Q: What does PBEsol give for a neutral oxygen monovacancy (VO) (site 3 of 3) in Fe2P2O7 (ferrous pyrophosphate) [No. 12] (33-atom cell)?
A: The theoretical gap between the highest occupied and lowest unoccupied levels is 0.212 eV.

Task: estimate the r²SCAN result for gold replacing copper (AuCu) in stannite SnHgCu2Se4 (1 in 8).
Answer: theoretical gap between the highest occupied and lowest unoccupied levels 0.000 eV

Q: What does HSE06+D3(BJ) give for Mo3S3Se2Te [P3m1]?
A: The theoretical gap between the highest occupied and lowest unoccupied levels is 0.099 eV.

Q: What does AM05 give for ordered InP0.375As0.625 [No. 160]?
A: The theoretical gap between the highest occupied and lowest unoccupied levels is 0.000 eV.

Q: What does HSE06+D3(BJ) give for K substituting for V (9-fold site) in β-V2O5 [P21/m] (1 in 8)?
A: The theoretical gap between the highest occupied and lowest unoccupied levels is 0.345 eV, the net spin magnetic moment per cell is 2 μB and the highest spin magnetic moment among all atomic sites is 1.007 μB.

Task: estimate the HISS result for strontium replacing vanadium (Sr_V) in scheelite lutetium orthovanadate (1 in 8).
Answer: theoretical gap between the highest occupied and lowest unoccupied levels 0.359 eV, net spin magnetic moment per cell 3 μB and highest spin magnetic moment among all atomic sites 0.591 μB

Task: estimate the HSE06 result for Te substituting for Sb (next to 1 Ga and 3 In) in In6Ga2As5Sb3 [Pm] (1 in 6).
Answer: theoretical gap between the highest occupied and lowest unoccupied levels 0.000 eV

Task: estimate the r²SCAN result for a neutral niobium monovacancy (VNb) (site 2 of 6) in Nb3Te5 [No. 1] (32-atom cell).
Answer: theoretical gap between the highest occupied and lowest unoccupied levels 0.000 eV

Task: estimate the r²SCAN result for N substituting for Si (site 1 of 4) in Ge3Si [P3m1] (1 in 12).
Answer: theoretical gap between the highest occupied and lowest unoccupied levels 0.000 eV

Q: What does WC give for the neutral phosphorus self-interstitial (P_i) in Ga6InP7 [No. 44] (28-atom cell)?
A: The theoretical gap between the highest occupied and lowest unoccupied levels is 0.000 eV.

Q: What does HSE06+D3(BJ) give for a neutral W vacancy (site 3 of 4) in W2SSe3 [Pmm2] (24-atom cell) (remark: doubtful: the moment doesn't fit the electron count, so bands are partly filled on this k-mesh)?
A: The theoretical gap between the highest occupied and lowest unoccupied levels is 0.000 eV, the net spin magnetic moment per cell is 1 μB and the highest spin magnetic moment among all atomic sites is 0.227 μB.

Task: estimate the HSE06 result for ZnY4Se3 [No. 221].
Answer: theoretical gap between the highest occupied and lowest unoccupied levels 0.000 eV